When a copper atom occupying a boron lattice site in zinc-blende boron phosphide (space group F-43m, #216) (charge state -2) is calculated with PBEsol (remark: from a small supercell, whose images affect the defect strongly), the Cu-P bond length (4 nearest P atoms) is 2.10 Å and the Cu–P bond-stretching force constant (4 nearest P neighbours) is 11.1 eV/Å².